First-principles data

bare Si(001)-2×1, gain peak (mostly the Si-H stretch of SiH bonded to three Si) in the infrared difference spectrum (after less before, reacting groups only, field normal to the surface, 20 cm-1 line width) of the step BH3(g) → BH2* + H* (at the two atoms of one dimer (bare Si and bare Si)), simulation cell of 2.4 nm²
functional: r2SCAN+rVV10
remark: not checked against measurements; this method's intensities are noisy on Si and Ge, and weak ones by twofold or more; the product may have lower forms
infrared intensity gained (per cell, as that of one line of the same height): 6.7 km/mol

(101)-oriented alpha-cristobalite SiO₂ with 4.9 surface NH₂ sites per nm², gain peak (mostly the N-H stretch of NH2 bonded to Hf and Si) in the infrared difference spectrum (after less before, reacting groups only, field normal to the surface, 20 cm-1 line width) of the step N-H* + HfCl4 → N-HfCl3* + HCl, simulation cell of 1.6 nm²
functional: r2SCAN+rVV10
remark: not checked against measurements; one of several forms of this termination; the product may have lower forms
infrared intensity gained (per cell, as that of one line of the same height): 10 km/mol